hydroxylated α-cristobalite SiO2(101) (single silanols, 4.9 OH/nm²), reaction Ge-O-H* + Ti(OMe)4 → Ge-O-Ti(OMe)3* + MeOH (next cycle's ligand exchange; following O-H* + GeCl4 → O-GeCl3* + HCl and then O-GeCl3* + H2O → O-GeCl2(OH)* + HCl and then O-GeCl2(OH)* + H2O → O-GeCl(OH)2* + HCl and then O-GeCl(OH)2* + H2O → O-Ge(OH)3* + HCl; the grafted Ge is bonded to one O of the surface), lateral cell size 1.63 nm² | r²SCAN+rVV10 (remark: not checked against measurements) | reactant Ead (negative for exothermic adsorption): -1.59 eV | net energy change from isolated reactants to isolated products: -0.74 eV | reaction energy from separated reactants to separated products at the most favorable site found: -0.83 eV | pre-desorption reaction energy E_rxn (vs. separated reactants): -1.51 eV | ΔE for desorption of the volatile product: 0.77 eV